{"compound": "the product complex of the gas-phase reaction C6H5NH2 + Si(OCH3)(OSiH3)3 → Si(OH)(OSiH3)3 + C6H5NHCH3", "system": "singlet; second reactant: a molecular model of a methoxy group; surface modeled: silica", "method": "ωB97X-D3(BJ)", "r_C–N (bond formed during the reaction) [Å]": 1.46, "Mayer bond order of the new C–N bond made by the reaction": 1.00}
{"compound": "gaseous CN⁻", "system": "singlet, anion of: cyano radical", "method": "ωB97X-D3(BJ)", "r(C-N) [Å]": 1.171}